First-principles data

Q: What does HSE give for a neutral Sc vacancy (site 1 of 3) in Sc5GaN6 (C2/m) (36-atom cell) (remark: doubtful: the moment doesn't fit the electron count, so bands are partly filled on this k-mesh)?
A: The calculated widest band gap in the vicinity of the Fermi level is 1.262 eV, the calculated energy of the lowest unoccupied state relative to the highest occupied state is 0.000 eV, the cell spin magnetic moment is 2.25 μ_B and the maximum local spin moment is 0.282 μ_B.